Computed values

crystal, symmetry, case, method, result
LiCuCl2, "R-3m, no. 166", external pressure of 6 GPa, PW91, hole effective mass (harmonic mean over directions) 1.564 m_e
Cd2SnZnO4, Pm, +2.4% biaxial strain in the (001) plane, PBE+D3(BJ), strain energy Es 5.564 meV per atom; average in-plane stress (tensile positive) 2.480 GPa
Cs2SnAs2, Ibam, -, PBEsol+D3(BJ), calculated energy gap 0.75 eV
In4Sb3As, "P3m1, no. 156", lattice parameters set to Ga4Sb3As values, PBE, N(E) within ~0.2 eV of EF 0.028 states/eV per atom